formula  system  functional  remark  net per-cycle Hf growth at 100 °C [atoms/nm²]  net per-cycle Si growth at 100 °C [atoms/nm²]  net per-cycle Hf growth at 200 °C [atoms/nm²]  net per-cycle Si growth at 200 °C [atoms/nm²]  net per-cycle Hf growth at 300 °C [atoms/nm²]  net per-cycle Si growth at 300 °C [atoms/nm²]
thermal ALD of HfSi on Si-terminated HfSi(210) (axes b < c < a) from HfI4, then Si3H8  doses: 10 Pa for 2 s then 100 Pa for 10 s, with 5 s purges  a mean-field microkinetic model on rev-vdW-DF2 (worse than guessing on published processes)  this model missed its lab check; some by-products' volatility is assumed; no growth of HfSi; that may be false, as this functional puts deposition too far uphill  0.00  0.00  0.00  0.00  0.00  0.00